Computed values

Crystal  Space group  Method  Remark  net magnetic moment μ [μ_B/atom]
CuFeCl4  P-42c, #112  GGA-PBE  -  0.00
SnPO4  C2, #5  r2SCAN+rVV10  -  0.00
La4BiO4Br  Cmmm  r2SCAN+rVV10  -  0.00
AgI  Cmcm, #63  r2SCAN+rVV10  -  0.00
GdPd4Ag  F-43m  r²SCAN  -  1.20
RbAuBr4  P21/c, #14  r2SCAN+rVV10  -  0.00
NaNi2S2  I4/mmm, #139  r²SCAN  -  0.00
EuB2OF6  P1, #1  r2SCAN+rVV10  the magnetic order is undecided  0.70
Sn2SbS2I3  Cmc21, #36  r2SCAN+rVV10  -  0.00
Mn3CAs  I4/mcm, #140  r²SCAN  -  0.38
TmNiGe2  Immm, #71  GGA-PBE  4f moments left out  0.00
Ti3Te  I-4, #82  r²SCAN  -  0.04
Zn2V3F13  R-3m, #166  r2SCAN+U  the magnetic order is undecided  0.33
EuGa2Se4  Cccm, #66  r2SCAN+rVV10  the magnetic order is undecided  1.00
CaRu3B2  P6/mmm, #191  r²SCAN  the magnetic order is undecided  0.27
Li2RhF6  P42/mnm, #136  GGA-PBE  -  0.11